crystal & space group & system & theory & result \\
\hline
Si$_{2}$TeO$_{7}$ & Pa$\bar{3}$ & - & HSE & calculated E$_{gap}$ 4.87 eV \\
Re$_{3}$B$_{4}$ (20$\bar{2}$1) & P6$_{3}$/mmc & - & r²SCAN & γ$_{surf}$ 2.68 J/m^2 \\
ordered ZrNiSn$_{0.25}$Ge$_{0.75}$ & P$\bar{4}$3m & - & HSE & calculated smallest direct gap 0.75 eV; calculated fundamental gap including spin–orbit effects 0.73 eV \\
ordered Mg$_{0.75}$Zn$_{0.25}$In$_{0.25}$Ga$_{1.75}$Te$_{4}$ & P$\bar{4}$ & - & r²SCAN & magnetic moment 0.00 μ_B/atom \\
GdMgZn2N16H32Cl8 & P2/m & - & r2SCAN+rVV10 & magnetic moment 0.00 μ_B/atom \\
ZnTe$_{2}$ & P$\bar{4}$2$_{1}$m & - & r²SCAN & electronic contribution to the dielectric constant from r2SCAN 8.75 \\
NdGeC$_{6}$ & P6/mmm & - & r2SCAN+D4 & V/N 12.0 A^3/atom \\
VCdAgO$_{4}$ (121) & Pnma & - & r²SCAN & γ$_{surf}$ 0.71 J/m^2 \\
Li2Ni5O6 & R-3m & - & r2SCAN+U+rVV10 & density ρ 5.87 g/cc; E$_{compound}$ − E$_{competing}$ phases 28 meV per atom \\
PtK$_{2}$Te$_{2}$ & Immm & - & r2SCAN+rVV10 & density ρ 5.53 g/cc; E$_{compound}$ − E$_{competing}$ phases -48 meV per atom; cohesive energy 3.53 eV per atom \\
HfZr2Ni2 & P4/mbm & (100) surface, no spin & r²SCAN & γ$_{surf}$ 1.99 J/m^2 \\
Zr$_{6}$CuBi$_{6}$S$_{19}$Cl$_{5}$ & Pmn2$_{1}$ & - & r2SCAN+rVV10 & V/N 24.2 A^3/atom \\